Calculated properties

We ran r2SCAN+rVV10 on a surface Ge atom (bonded to 3 Ge, and to O of the adsorbate; 0.6 Å below the adsorbate-free surface's top heavy atom; one of 2 alike) beside intact adsorbed O2 on clean Ge(100)-p(2×2) surface with asymmetric dimers (surface coverage 0.78 nm⁻²) (remark: at best metastable, as a reacted form is lower) and found that its smallest bonded Ge–Ge distance is 2.42 Å, its length of the longest germanium–germanium bond is 2.46 Å and its distance from surface Ge to the bonded O atom of the adsorbate is 1.87 Å.